Calculated properties

1. Ba2NF in P-3m1: r2SCAN minimum Ba–N interatomic distance 2.72 Å, minimum Ba–F interatomic distance 2.92 Å
2. Re6TlSe8Cl3 in P-1: HSE06 calculated energy gap 2.18 eV
3. PdCo2La5 in I4/mcm: r2SCAN average atomic basin volume of lanthanum from Bader analysis 26.0 Å³, average atomic basin volume of cobalt from Bader analysis 21.8 Å³, average atomic basin volume of palladium from Bader analysis 32.9 Å³
4. C8H7IO4 in Fdd2: r2SCAN+rVV10 cell volume per atom 11.2 Å^3/atom